DFT results

Q: What does r2SCAN give for EuCu$_2$ (Imma, No. 74)?
A: The Eu 5d electron count per atom (filled states) is 2.0, the band center ε_5d − E$_F$ of occupied Eu states is -2.55 eV, the Eu 4f electron count per atom (filled states) is 6.8, the band center ε_4f − E$_F$ of occupied Eu states is -0.42 eV, the Cu 3d electron count per atom (filled states) is 9.7 and the band center ε_3d − E$_F$ of occupied Cu states is -3.01 eV.

Q: What does r2SCAN+U give for LaCrTeO$_6$ (P$\bar{3}$1c, No. 163)?
A: The mean Bader charge on lanthanum atoms is 2.32 e, the mean Bader charge on chromium atoms is 1.89 e, the mean Bader charge on tellurium atoms is 3.42 e and the mean Bader charge on oxygen atoms is -1.27 e.